Calculated properties

Compound & Symmetry & Case & Method & Remark & Result \\
\hline
T′-La2CuO4 & I4/mmm & +3.6% shear strain between [100] and [001] & PET-MAD-S 1.6 (machine-learned potential) & - & elastic strain energy 2.659 meV/atom; τ 1.639 GPa \\
monoclinic Tl3AgNa2S6 & C2/m & +0.75% biaxial strain parallel to (001) & PBEsol & - & elastic strain energy 0.715 meV/atom; mean in-plane stress (negative in compression) 0.711 GPa \\
trigonal InGeP & P3m1 & +0.75% biaxial strain parallel to (0001) & PBEsol+D3(BJ) & - & elastic strain energy 1.175 meV/atom; mean in-plane stress (negative in compression) 1.080 GPa \\
AgAlS2 & P3m1 & -1% uniaxial strain along [11-20] & PET-OMat-S (machine-learned potential) & doubtful: this method may have relaxed the cell to another structure than the given one & elastic strain energy 0.005 meV/atom; stress along the uniaxial loading direction (positive for tension) -0.405 GPa \\
Mg2Ir2Ga3 & C2/m & +2.4% biaxial strain in the (001) plane & PBEsol & doubtful & elastic strain energy 7.556 meV/atom \\
zinc-blende CdTe & F-43m & +1.5% shear strain between [001] and [110] & MS0 & - & elastic strain energy 0.496 meV/atom; τ 0.314 GPa \\
cubic Pt3Ta & Pm-3m & -1% biaxial strain parallel to (110) & EAM (force field) & - & elastic strain energy 1.853 meV/atom; mean in-plane stress (negative in compression) -1.854 GPa \\
Ba2LaTaO6 & P21/c & +2.4% biaxial strain in the (010) plane & r²SCAN & - & elastic strain energy 12.05 meV/atom; mean in-plane stress (negative in compression) 4.937 GPa \\